DFT results

- AlN (aluminum nitride): LDA electron band mass 0.41 mₑ
- tetragonal LaOCl in P4/nmm, at p = 3 GPa: PBEsol electron band mass 0.64 mₑ
- vacancy-ordered double perovskite Rb2TiCl6: TPSS (remark: doubtful) electron band mass 2.61 mₑ
- cubic InB3N4 in P-43m: GFN1-xTB (tight binding) electron band mass 0.65 mₑ